Computed values

isolated Fe adatom at the B-type step (triangular microfacet) on Cu(111)
functional: r²SCAN+rVV10
energy at the step's foot relative to the terrace: -0.792 eV